Computed values

## Al(iPr-amd)(C₂H₅)₂ on the Al-terminated NiAl(100) surface, iPr-amd: N,N'-diisopropylacetamidinate
rev-vdW-DF2 results
remark: a bond is so stretched that an adsorbate may be little more than its pieces
shortest bond from adsorbate Al to surface Al: 2.54 Å
shortest bond from adsorbate C to surface Al: 2.08 Å
shortest bond from adsorbate N to surface Al: 2.02 Å
longest C-C bond length within the adsorbate: 1.54 Å
Al-C bond length within the adsorbate: 2.01 Å
longest C-N bond length within the adsorbate: 1.55 Å

## Al(dmap)Cl adsorbed on Al-terminated Ni2Al3(10-11), dmap: 1-dimethylamino-2-propoxide
rev-vdW-DF2 results
shortest bond from adsorbate Al to surface Al: 2.51 Å
shortest bond from adsorbate O to surface Al: 1.93 Å
longest C-C bond length within the adsorbate: 1.53 Å
Al-O bond length within the adsorbate: 1.87 Å
C-O bond length within the adsorbate: 1.45 Å
Al-N bond length within the adsorbate: 2.08 Å

## Al(N(CH3)2)3 adsorbed on Al-terminated RuAl(100) precovered with 16.1 O per nm², 1.61 nm² surface supercell
rev-vdW-DF2 results
remark: the surface itself rearranges; the layer rearranges into a lower form than its reference; may include a further rebuilding of the surface
shortest bond from adsorbate Al to surface Al: 2.85 Å
shortest bond from adsorbate N to surface Al: 2.02 Å
longest Al-N bond length within the adsorbate: 2.00 Å
longest C-N bond length within the adsorbate: 1.51 Å

## AlH2(CH3O) adsorbed on Al-terminated D023-ZrAl3(110)
rev-vdW-DF2 results
shortest bond from adsorbate Al to surface Al: 2.71 Å
shortest bond from adsorbate Al to surface Zr: 2.90 Å
shortest bond from adsorbate O to surface Al: 1.89 Å
shortest bond from adsorbate H to surface Al: 1.74 Å
C-H bond length within the adsorbate: 1.10 Å
Al-O bond length within the adsorbate: 1.87 Å

## AlH3(N(CH3)3) adsorbed on Al-terminated γ-TiAl(110) precovered with 8.8 CH3 per nm², 1.37 nm² cell
rev-vdW-DF2 results
remark: the surface itself rearranges; the layer rearranges into a lower form than its reference; it may split as it lands; the search may have missed a lower arrangement of the layer; may include a further rebuilding of the surface; the layer is metastable
shortest bond from adsorbate Al to surface Al: 2.67 Å
shortest bond from adsorbate Al to surface Ti: 2.82 Å
shortest bond from adsorbate H to surface Al: 1.73 Å
Al-N bond length within the adsorbate: 2.11 Å
longest C-N bond length within the adsorbate: 1.49 Å
longest Al-H bond length within the adsorbate: 1.85 Å